DFT results

At the MACE-MPA-0 (machine-learned potential) level, Au at the Ti position (AuTi) in D022 titanium trialuminide (space group I4/mmm, tetragonal) (1 in 9) shows an energy of substitution of 1.6 eV.
According to r2SCAN+SOC, Y2ZrRh3 (10-10) (space group P-3m1, trigonal) (4.1 Å film) (remark: doubtful) has a WF of 3.0 eV.
At the DFT-r2SCAN level, Ti at the Mn position (TiMn) in MnFe2Al (space group Fm-3m, cubic) (1 in 8) (remark: not the ground state; doubtful) shows an energy of substitution of -0.9 eV.
At the DFT-r2SCAN level, ordered YAs0.75Sb0.25 (space group Cmmm, orthorhombic) shows an a-axis lattice constant of 8.388 Å, a lattice parameter b of 11.85 Å and a c lattice constant of 4.182 Å.
According to DFT-HSE06, Se substituting for O (4-fold site) in Mg2BiPO6 (space group Cmcm) (1 in 24) has an a-axis lattice constant of 7.946 Å, a lattice parameter b of 12.18 Å, a c lattice constant of 5.393 Å, a ⟨dNN⟩ (dopant site, 4-fold coordination) of 2.553 Å and a relative variation of the volume per atom of 5.350 %.
At the DFT-r2SCAN level, ordered TaW0.5Mo0.5 (110) (space group P4/mmm, tetragonal) (9.1 Å film) shows an E_surf of 2.9 J/m^2.
At the DFT-HSE06 level, ScGaO3 (space group C2/c, monoclinic) shows an a-axis lattice constant of 9.750 Å, a lattice parameter b of 9.098 Å and a c lattice constant of 5.386 Å.
According to BEEF-vdW, Mo at the Cd position (MoCd) in wurtzite cadmium sulphide (1 in 18) (remark: doubtful) has a total magnetization of the cell of 0.252 Bohr magnetons and a largest local magnetic moment (spin contribution) of 0.200 Bohr magnetons.
At the PET-OMAD-S (machine-learned potential) level, InGa3Al2N6 (space group C2, monoclinic) shows a polycrystalline shear modulus in the Voigt-Reuss-Hill approximation of 89.85 GPa, an aggregate Young's modulus Y (VRH) of 230.1 GPa, a νH of 0.281, an empirically predicted hardness HV of 13.57 GPa, a vL (polycrystal) of 7.336 km s⁻¹ and a S-wave velocity of the polycrystalline material of 4.051 km s⁻¹.
According to PET-OMat-S (machine-learned potential), a neutral missing Au atom (VAu) (site 3 of 3) in TaAu5 (space group P4/mmm, tetragonal) (24-atom cell, Au-rich) has a formation energy of 1.5 eV.
At the PET-MAD-S 1.6+D3(BJ) (machine-learned potential) level, AgCuAl2S4 (space group I-42m, tetragonal) shows a formation energy per atom of -1.0 eV per atom.
According to optB88-vdW, Cs4RbCuSb2 (space group R-3m, rhombohedral) has an alloy formation enthalpy from the R-3m parent compounds Cs5CuSb2 and Rb5CuSb2 of 16.74 meV/atom.